RbK3ZnP2 in R3m / rSCAN (remark: doubtful: it includes the strain energy of another functional's geometry) / mixing energy relative to K4ZnP2 and Rb4ZnP2 in the R-3m structure 3.535 meV per atom